Computed values

LiInHf2O6 (R3), -2% uniaxial strain along [0001]; WC; volume: 12.0 Å^3/atom